Calculated properties

When a surface Ti atom (bonded to 5 O, and to N of the adsorbate; 0.8 Å below the adsorbate-free surface's top heavy atom) beside intact adsorbed NF3 on pristine anatase TiO₂(101) (θ = 0.86 nm⁻²) is calculated with r²SCAN on r²SCAN+rVV10 geometries (remark: at best metastable, as a reacted form is lower), the Bader atomic charge q(Ti) in the electronic ground state is 2.27 e and the final-state partial charge on Ti from Bader analysis, including the charge of the core hole is 2.07 e. We ran r²SCAN on r²SCAN+rVV10 geometries on a surface Ti atom (bonded to 9 Ti, and to O of the adsorbate; level with the adsorbate-free surface's top heavy atom; one of 2 alike) beside the adsorbed product of the step H2O → OH* + H* (H2O dissociates at a bond to H) on clean Ti(0001) surface (θ = 0.84 nm⁻²) (remark: the product may have lower forms) and found that its Bader atomic charge q(Ti) in the electronic ground state is 0.09 e and its final-state partial charge on Ti from Bader analysis, including the charge of the core hole is -0.51 e. We ran r²SCAN on r²SCAN+rVV10 geometries on a Ti atom (in I2Ti; bonded to 2 I, and to 2 O of the surface) of the adsorbed product of the step O-H* + O-TiI3* → (O)2TiI2* + HI (earlier: TiI4 binds at O-H and loses I as HI) on OH-terminated amorphous SiO₂ (4.1 OH nm⁻²) (θ = 0.69 nm⁻²) (remark: one small patch, and a learned potential made the glass; the surface is metastable, as it has a lower form; the product may have lower forms) and found that its Bader atomic charge q(Ti) in the electronic ground state is 2.00 e, its final-state partial charge on Ti from Bader analysis, including the charge of the core hole is 1.71 e and its number of electrons gained by the adsorbate on core-hole formation from Bader analysis, which overestimates the charge transfer is 0.48. We ran r2SCAN meta-GGA on a Ti atom (bonded to 5 N at 1.98 to 2.25 Å and 1 Si at 2.98 Å; 2.2 Å from the defect's centre; in the electrode's outer plane) at an O vacancy (2.0 Å into the amorphous SiO2 from the electrode's outer plane) in a stack of TiN(001)/a-SiO₂/TiN(001) MIM structure with 1.7 added oxygen atoms per nm² (remark: one small model of the interface) and found that its net atomic charge of Ti from Bader analysis of the ground state is 1.80 e.